Calculated properties

formula	space group	case	method	result
alpha-tantalum hemicarbide	P-3m1, #164	W on the Ta site (W_{Ta}), 1 in 18	GGA-PBEsol	a-axis lattice constant 3.091 Å; c-axis length 4.909 Å; mean distance between the dopant and its 3 nearest neighbours 2.146 Å; ΔV_atom/V_atom -0.624 %
As₂Sb₂SeTe₅	Cm, #8	neutral vacant Te site (Va_{Te}) (site 3 of 5), 30-atom cell	GGA-PBE	calculated width of the largest electronic gap close to E_F 0.222 eV; calculated HOMO-LUMO gap 0.222 eV
HfZrCO	R3m, #160	-	GGA-PBE	DOS near E_F (about ±0.4 eV) 0.285 states/eV per atom
Ni₈As₆BiSb	Fmm2, #42	-	revTPSS	DOS near E_F (about ±0.4 eV) 0.599 states/eV per atom
filled skutterudite LaFe₄Sb₁₂	-	Co on the Fe site (Co_{Fe}), 25% Co	GGA-PBEsol	total spin magnetic moment of the cell 0.000 μB; maximum atom-resolved spin moment 0.000 μB
ordered Si₁.₅Ge₀.₅C	C2, #5	-	PET-OMat-S (machine-learned potential)	mean atomic volume 14 Å3/atom
Al₃InSb₃As	R3m, #160	-	GGA-PBE	density 4.419 g/cm^3; mean NN distance 2.621 Å; a-axis lattice constant 8.767 Å; c-axis length 10.77 Å; average distance from Sb to its 4 nearest neighbors 2.724 Å; average distance from As to its 4 nearest neighbors 2.588 Å
InGaAl₂S₆	R3, #146	-	GGA-PBEsol	ε(0) 19